We ran r2SCAN+rVV10 on RbAgPtBr6 (P312) and found that its in-plane (ab) hole effective mass is 8.8 m_0 and its hole effective mass along the c axis is 9.0 m_0.
We ran r2SCAN+U on Co2PaO6 (P-31m) and found that its in-plane (ab) hole effective mass is 2.7 m_0 and its hole effective mass along the c axis is 2.7 m_0.
When CeHg2F8 (I-42m) is calculated with r2SCAN, the in-plane (ab) hole effective mass is 3.2 m_0 and the hole effective mass along the c axis is 8.2 m_0.
We ran r2SCAN on PdGeSbO6 (C2/c) and found that its hole mass 5° off [101] is 1.3 m_0, its effective mass of holes in the b direction is 1.5 m_0 and its mh at 24° to [100] is 2.2 m_0.
When Mg2MnTaO6 (P21/m) is calculated with r2SCAN+U, the effective mass of holes in the b direction is 2.9 m_0 and the hole eff. mass (a direction) is 3.2 m_0.
We ran r2SCAN+rVV10 on Rb4Ag2BiAs (Amm2) and found that its hole effective mass along the c axis is 2.2 m_0, its hole eff. mass (a direction) is 3.1 m_0 and its effective mass of holes in the b direction is 8.4 m_0.
We ran r2SCAN+rVV10 on RbMgAuS2 (Cmme) and found that its hole eff. mass (a direction) is 0.22 m_0, its hole effective mass along the c axis is 1.4 m_0 and its effective mass of holes in the b direction is 37 m_0.
When C11H11N3O3 (P21) is calculated with r2SCAN+rVV10, the effective mass of holes in the b direction is 9.6 m_0.
When C13H15BrF4N2 (Cc) is calculated with r2SCAN+rVV10, the hole eff. mass (a direction) is 15 m_0, the effective mass of holes in the b direction is 21 m_0 and the hole effective mass perpendicular to the ab plane is 36 m_0.
When MnV3O8 (C2) is calculated with r2SCAN+U, the effective mass of holes in the b direction is 3.4 m_0 and the hole eff. mass (a direction) is 3.7 m_0.
We ran r2SCAN+U on CaTi4O8 (P-1) and found that its hole mass 27° off the bc-plane normal is 3.3 m_0.
We ran r2SCAN+rVV10 on K3InAs2 (Ibam) and found that its hole effective mass along the c axis is 1.7 m_0, its hole eff. mass (a direction) is 2.3 m_0 and its effective mass of holes in the b direction is 12 m_0.
We ran r2SCAN+rVV10 on C7H6N2O5 (Cc) and found that its effective mass of holes in the b direction is 11 m_0 and its hole mass 2° off the bc-plane normal is 22 m_0.
We ran r2SCAN on CsPO2S (P21/c) and found that its effective mass of holes in the b direction is 28 m_0 and its hole eff. mass (4° from ab-plane normal) is 40 m_0.
We ran r2SCAN+rVV10 on C14H12CdN4O5S2 (C2/c) and found that its hole effective mass along the c axis is 12 m_0 and its effective mass of holes in the b direction is 16 m_0.
When NaTlF4 (P3121) is calculated with r2SCAN, the in-plane (ab) hole effective mass is 12 m_0 and the hole effective mass along the c axis is 6.1 m_0.
When SnCl4·3H2O (P21/c) is calculated with r2SCAN+rVV10, the hole eff. mass (a direction) is 29 m_0, the effective mass of holes in the b direction is 31 m_0 and the hole effective mass along the c axis is 42 m_0.
We ran r2SCAN on PdV3O9 (C2/c) and found that its effective mass of holes at 2° to the c-axis is 2.4 m_0, its effective mass of holes in the b direction is 3.6 m_0 and its hole mass 2° off the bc-plane normal is 17 m_0.
We ran r2SCAN on K3NpO4 (P2/c) and found that its hole effective mass along the c axis is 7.9 m_0.
When C11H11F3O4 (C2) is calculated with r2SCAN+rVV10, the effective mass of holes in the b direction is 2.8 m_0.
We ran r2SCAN+rVV10 on GeAt2 (P-3m1) and found that its in-plane (ab) hole effective mass is 0.78 m_0 and its hole effective mass along the c axis is 0.84 m_0.
We ran r2SCAN on K4BeO3 (P-1) and found that its hole mass 7° off [1−10] is 7.8 m_0 and its hole mass 11° off [01−1] is 34 m_0.
When Co3OF5 (P-1) is calculated with r2SCAN+U, the hole mass 2° off [10−1] is 5.9 m_0 and the effective mass of holes at 7° to the ac-plane normal is 22 m_0.
When RbK2YF6 (P21/c) is calculated with r2SCAN, the hole eff. mass (2° from ab-plane normal) is 13 m_0, the effective mass of holes in the b direction is 25 m_0 and the mh at 2° to [100] is 36 m_0.